Simulation summary

amorphous ternary oxide containing gallium and zinc in a mole ratio of 1 to 1, Zn atom (bonded to 3 O and 1 H; to 4 O without the defect; 2.05 Å from the defect) at an O vacancy holding two H (charge +2; as one H on metal and a hydroxyl; the missing O was bonded to 1 Ga and 2 Zn; nearest metals Ga at 1.7 Å, Zn at 2.1 Å, Zn at 2.1 Å, Zn at 2.9 Å and Zn at 3.8 Å) by r2SCAN meta-GGA (remark: not checked against measurements; a learned potential made the glass; without the cell's charged background, about 0.2 eV higher per unit of positive charge; with the core hole its sign may differ) → initial-state chemical shift of the Zn 1s binding energy from its mean in the defect-free film 0.60 eV, Zn 1s binding energy shift in the initial-state approximation, relative to the same atom without the defect 1.41 eV